Computed values

Q: What does PBEsol give for Sr3MgSnO6 (space group R-3c)?
A: The E_form is -2.56 eV/atom.

Q: What does r2SCAN give for Si2(CN2)N2 (space group Aea2)?
A: The E_form is -0.77 eV/atom.

Q: What does PBE give for BaLaIr4Sn4 (space group P4mm)?
A: The E_form is -0.49 eV/atom.

Task: estimate the r²SCAN+rVV10 result for Ba2ZnP2 (space group Ibam).
Answer: E_form -1.11 eV/atom

Q: What does r2SCAN give for Ba2La2Al8H (space group Pmm2) (treated as non-magnetic)?
A: The E_form is -0.40 eV/atom.

Q: What does r2SCAN give for MgIBr (space group P-3m1)?
A: The E_form is -1.45 eV/atom.

Task: estimate the r2SCAN result for alpha-BaZn2As2 (space group Pnma).
Answer: E_form -0.84 eV/atom

Measurements on Ni3Si (Pm-3m) find a formation enthalpy of -35.5 kcal/mol, or -0.385 eV/atom (β', cubic).
Task: estimate the PBE result for Ni3Si (space group Pm-3m).
Answer: E_form -0.46 eV/atom